compound & system & method & remark & result \\
\hline
bare W(110) surface & reaction [C6H5O]* + HfCl4 → Cl* + [C6H5O]HfCl3* at a full inhibitor layer of phenol (bound by phenol → C6H5O* + ½ H2; 2.7 per nm²), 1.48 nm² cell, gas at 10 Pa & transition-state theory on r2SCAN+rVV10 & not checked against measurements; from a constrained structure, not a true saddle; the product can fall back, so it assumes a further step that takes 1 s; the top may be a constrained point on the way into the layer; with estimated vibrations & log10 of the site-normalized net reaction rate in s⁻¹ at 150 °C, with competing channels neglected 3.2; log10 of the site-normalized net reaction rate in s⁻¹ at 250 °C, with competing channels neglected -0.1; log10 of the site-normalized net reaction rate in s⁻¹ at 350 °C, with competing channels neglected -2.3 \\
amorphous HfO2 with 6.7 OH per nm² & ZrCl4 adsorbed on a full inhibitor layer of butanethiol (bound by BuSH + OH* → C4H9S* + H2O; 3.3 per nm²), 1.19 nm² cell & transition-state theory on ωB97M-V//r2SCAN+rVV10 & not checked against measurements; one patch of a glass that a learned potential made; with estimated vibrations & activation energy for molecular desorption from the Arrhenius equation at 250 °C 1.74 eV; log10 of the molecular desorption rate constant in s⁻¹ at 150 °C -1.7; log10 of the molecular desorption rate constant in s⁻¹ at 250 °C 2.3; log10 of the molecular desorption rate constant in s⁻¹ at 350 °C 5.0 \\
bare Ru(10-10) surface & MoCl5 adsorbed on a full inhibitor layer of aniline (bound by aniline → C6H6N* + ½ H2; 3.3 per nm²), 0.92 nm² cell & transition-state theory on r2SCAN+rVV10 & not checked against measurements; each molecule is taken to wait as the bound ion; r2SCAN+rVV10's magnetism here may be an artefact; the adsorbed precursor is ionized, so this holds only at about one per cell; with estimated vibrations & activation energy for molecular desorption from the Arrhenius equation at 400 °C 1.95 eV; log10 A (s⁻¹), molecular desorption, 400 °C 16.8; log10 of the molecular desorption rate constant in s⁻¹ at 250 °C -2.0; log10 of the molecular desorption rate constant in s⁻¹ at 400 °C 2.2; log10 of the molecular desorption rate constant in s⁻¹ at 550 °C 4.9 \\
Si-CH$_3$-terminated amorphous SiO$_2$ (4.1 groups per nm²) & reaction Mo(PhEt)2 → Mo(PhEt)* + PhEt (Mo(PhEt)2 = bis(ethylbenzene)molybdenum), 1.45 nm² cell, gas at 10 Pa & transition-state theory on rev-vdW-DF2//r2SCAN+rVV10 & this method missed its lab check on sticking probabilities; a higher saddle may lie on the way; a lower path may exist; an unconfirmed saddle; from a constrained structure, not a true saddle; may include the release of crowding strain; one patch of a glass that a learned potential made; the slab may have a lower form & Arrhenius activation energy referenced to the adsorbed state at 250 °C 1.63 eV; log10 of the rate constant from the adsorbed state in s⁻¹ at 250 °C -2.0; log10 γ (γ = reaction probability per collision) at 250 °C -21.0 \\
bare (100) face of TiN & reaction [C4H4N]* + MoO2Cl2 → Cl* + [C4H4N]MoO2Cl* at a full inhibitor layer of pyrrole (bound by pyrrole → C4H4N* + ½ H2; 3.9 per nm²), less one molecule per cell,, 1.78 nm² cell, gas at 10 Pa & transition-state theory on optB88-vdW//r2SCAN+rVV10 & not checked against measurements; from a constrained structure, not a true saddle; in the adsorbed product the ligand only bridges to the surface; no saddle was found; the product can fall back, so it assumes a further step that takes 1 s; with estimated vibrations & log10 of the site-normalized net reaction rate in s⁻¹ at 250 °C, with competing channels neglected 0.4; log10 of the site-normalized net reaction rate in s⁻¹ at 400 °C, with competing channels neglected 0.3; log10 of the site-normalized net reaction rate in s⁻¹ at 550 °C, with competing channels neglected 0.3 \\
bare Cu(110) surface & reaction [C4H9S]* + MoO2Cl2 → Cl* + [C4H9S]MoO2Cl at a full inhibitor layer of butanethiol (bound by BuSH → C4H9S* + ½ H2; 5.6 per nm²), 1.08 nm² cell & r2SCAN+rVV10 & not checked against measurements; a lower path may exist; the top may be a constrained point on the way into the layer & TS energy relative to separated reactants 1.56 eV \\